Formula & Space group & Case & Method & Result \\
\hline
intermetallic NiPt3 & Pm-3m & on the lattice of TaPt3 & LDA & theoretical band gap 0.00 eV \\
intermetallic Ti4Ir & I4/m & - & HSE06 & elastic tensor component C33 269.6 GPa; elastic tensor component C44 93.02 GPa; polycrystalline Poisson's ratio ν (Hill average) 0.281; polycrystalline longitudinal sound velocity 5.743 km/s; polycrystalline transverse sound velocity 3.170 km/s; elastic-constant Debye temperature TD 417.9 K \\